## TaNb9 (space group P4/mmm), +1% biaxial strain in the (001) plane
DFT (PBEsol) results
remark: doubtful
energy relative to the unstrained cell: 2.117 meV/atom

## HgCr2O4 (space group I41/amd), -2% biaxial strain in the (100) plane
DFT (r2SCAN) results
remark: doubtful
energy relative to the unstrained cell: 7.059 meV/atom